First-principles data

1. Ca₆Ag₆SbAsP₄ (P6̄): DFT (LDA) Ca₃Ag₃AsP₂–Ca₃Ag₃SbP₂ mixing energy (P6̄2m endmembers as reference) 4.024 meV per atom